DFT results

[DFT (PBEsol)] W4S3Se5 (P3m1), Ta substituting for W (site 4 of 4), 1 in 12 (remark: doubtful): total magnetization of the cell = 0.000 μ_B, maximum site-projected spin moment = 0.000 μ_B
[rev-vdW-DF2+U] copper aluminum gallium oxide (Cu2AlGaO4) (P-3m1), substitutional Hg impurity at the Cu site (Hg_Cu), substitution level 1/8: total magnetization of the cell = 0.936 μ_B, maximum site-projected spin moment = 0.234 μ_B
[DFT (PBEsol)] indium gallium arsenide (In4Ga3As7) (Cm), neutral vacancy on the In sublattice (V_In) (site 3 of 4), 42-atom host supercell (remark: doubtful): total magnetization of the cell = 0.336 μ_B, maximum site-projected spin moment = 0.022 μ_B
[r2SCAN+D3(BJ)] beta-aluminum trihydride, neutral vacancy on the Al sublattice (V_Al), 64-atom host supercell (remark: doubtful): total magnetization of the cell = 1 μ_B
[DFT (PBE)] gallium aluminum oxide (GaAlO3) (R-3), substitutional Pb impurity at the Al site (Pb_Al), substitution level 1/8: total magnetization of the cell = 0.926 μ_B, maximum site-projected spin moment = 0.125 μ_B
[DFT-LDA] B2K3Na3S6 (P-1), substitutional Sb impurity at the S site (Sb_S) (site 2 of 3), substitution level 1/12: total magnetization of the cell = 1 μ_B, maximum site-projected spin moment = 0.817 μ_B
[DFT (PBE)] MoWS4 (P-6m2), neutral Mo vacancy, 24-atom cell (remark: doubtful: the moment doesn't fit the electron count, so bands are partly filled on this k-mesh): total magnetization of the cell = 1.813 μ_B, maximum site-projected spin moment = 0.226 μ_B
[DFT (PBEsol)] MgZnSnSe4 (I-4), Au substituting for Mg, 1 in 5 (remark: doubtful: the moment doesn't fit the electron count, so bands are partly filled on this k-mesh): total magnetization of the cell = 0.859 μ_B, maximum site-projected spin moment = 0.161 μ_B
[DFT (PBE)] β-trigermanium tetranitride (P63/m), neutral vacancy on the Ge sublattice (V_Ge), 28-atom host supercell: total magnetization of the cell = 4 μ_B, maximum site-projected spin moment = 0.717 μ_B
[optB86b-vdW] GeHfMg2O6 (R3), substitutional Al impurity at the Hf site (Al_Hf), substitution level 1/4: total magnetization of the cell = 0.999 μ_B, maximum site-projected spin moment = 0.119 μ_B
[WC] Al6C3N2 (R-3m), substitutional S impurity at the N site (S_N), substitution level 1/6 (remark: doubtful: the moment doesn't fit the electron count, so bands are partly filled on this k-mesh): total magnetization of the cell = 0.625 μ_B, maximum site-projected spin moment = 0.071 μ_B
[DFT-LDA] rutile magnesium difluoride (P42/mnm), substitutional O impurity at the F site (O_F), biaxial ε∥ = -2.4% on (001), 25% O: total magnetization of the cell = 1 μ_B, maximum site-projected spin moment = 0.755 μ_B
[DFT-LDA] MgC4H4O4 (C2), neutral H interstitial (H_i), 26-atom host supercell: total magnetization of the cell = 1 μ_B, maximum site-projected spin moment = 0.663 μ_B
[PBE+D3(BJ)] gallium aluminum nitride (GaAl2N3) (P3m1), neutral vacancy on the N sublattice (V_N) (next to 1 Al and 3 Ga), 24-atom host supercell (remark: doubtful): total magnetization of the cell = 0.124 μ_B, maximum site-projected spin moment = 0.016 μ_B
[r2SCAN meta-GGA] Cs2YAgF6 (Fm-3m), Cd substituting for Ag, 1 in 4: total magnetization of the cell = 1 μ_B, maximum site-projected spin moment = 0.226 μ_B
[DFT (PBEsol)] ordered AlP0.5As0.5 (Pm), neutral vacancy on the Al sublattice (V_Al) (site 2 of 6), 24-atom host supercell (remark: doubtful: the moment doesn't fit the electron count, so bands are partly filled on this k-mesh): total magnetization of the cell = 0.729 μ_B, maximum site-projected spin moment = 0.129 μ_B
[DFT (PBE)] vanadium cobalt silicide (VCoSi) (F-43m), neutral Si-on-vanadium antisite defect (Si_V), 24-atom host supercell (remark: doubtful: the moment doesn't fit the electron count, so bands are partly filled on this k-mesh): total magnetization of the cell = 0.883 μ_B, maximum site-projected spin moment = 0.058 μ_B
[DFT (PBEsol)] GeN4Si2 (P21/m), substitutional Ga impurity at the Si site (Ga_Si) (site 2 of 2), substitution level 1/8 (remark: doubtful): total magnetization of the cell = 0.002 μ_B, maximum site-projected spin moment = 0.000 μ_B
[DFT-LDA] SSeSn (P-3m1), substitutional Ta impurity at the Sn site (Ta_Sn), ε_biaxial = -0.8%, strain plane (0001) in the ordered-cell basis, Ta doping level 25% (remark: doubtful): total magnetization of the cell = 0.465 μ_B, maximum site-projected spin moment = 0.338 μ_B
[DFT (PBEsol)] BS3Tl (P21/c), substitutional Si impurity at the Tl site (Si_Tl), 12.5% Si substitution: total magnetization of the cell = 1.003 μ_B, maximum site-projected spin moment = 0.158 μ_B
[DFT (PBEsol)] β-K2CO3 (C2/c), neutral Cu interstitial, 36-atom cell: total magnetization of the cell = 1 μ_B
[DFT (PBEsol)] alpha-cristobalite SiO2 (P41212), Ga substituting for Si, 1 in 8 (remark: doubtful): total magnetization of the cell = 0.999 μ_B
[DFT (PBE)] CuAu-ordered In0.5Ga0.5Sb, neutral F in an interstitial position (F_i), 32-atom host supercell (remark: doubtful): total magnetization of the cell = 0.000 μ_B, maximum site-projected spin moment = 0.000 μ_B
[RPBE] indium gallium zinc oxide (R3m), substitutional Hg impurity at the Ga site (Hg_Ga), substitution level 1/4 (remark: doubtful: a missing or small moment may come from starting with too little spin, or none): total magnetization of the cell = 0.000 μ_B, maximum site-projected spin moment = 0.000 μ_B
[r2SCAN meta-GGA] magnesium cobalt oxide (MgCoO2) (Pmn21), neutral Co-on-Mg antisite defect (Co_Mg), 32-atom host supercell (remark: not the ground state): total magnetization of the cell = 27 μ_B, maximum site-projected spin moment = 2.455 μ_B
[DFT (PBE)] Fe2O14P4Sr (P-1), substitutional Ti impurity at the Fe site (Ti_Fe) (site 2 of 2), substitution level 1/4 (remark: not the ground state): total magnetization of the cell = 14 μ_B, maximum site-projected spin moment = 3.779 μ_B
[DFT-LDA] Al4As3Ga4P5 (Cm), substitutional Sn impurity at the P site (Sn_P) (site 2 of 5), substitution level 1/10 (remark: doubtful: the moment doesn't fit the electron count, so bands are partly filled on this k-mesh): total magnetization of the cell = 0.548 μ_B, maximum site-projected spin moment = 0.213 μ_B
[DFT (PBEsol)] rock-salt aluminium nitride, substitutional Si impurity at the Al site (Si_Al), substitution level 1/27 (remark: doubtful): total magnetization of the cell = 0.481 μ_B, maximum site-projected spin moment = 0.102 μ_B
[DFT (PBE)] K2PtBr4 (P4/mmm), neutral Pt vacancy, under +2.4% of biaxial strain in the (001) plane (on the ordered crystal's own axes), 28-atom cell (remark: doubtful): total magnetization of the cell = 2 μ_B, maximum site-projected spin moment = 0.334 μ_B
[DFT (PBE)] Br6CsRbTe (F-43m), neutral vacancy on the Te sublattice (V_Te), 36-atom host supercell: total magnetization of the cell = 2 μ_B, maximum site-projected spin moment = 0.569 μ_B
[DFT-LDA] Al2B3GaN6 (Cm), neutral vacancy on the Al sublattice (V_Al) (4-fold site), 36-atom host supercell (remark: doubtful: the moment doesn't fit the electron count, so bands are partly filled on this k-mesh): total magnetization of the cell = 1.342 μ_B, maximum site-projected spin moment = 0.219 μ_B
[DFT (PBEsol)] kalsilite (AlKO4Si) (P63), substitutional Fe impurity at the Si site (Fe_Si), substitution level 1/6: total magnetization of the cell = 3.999 μ_B, maximum site-projected spin moment = 3.059 μ_B